1. intermetallic MgPt2In3 (R3m): GGA-PBEsol DOS near E_F (about ±0.2 eV) 0.442 states/eV per atom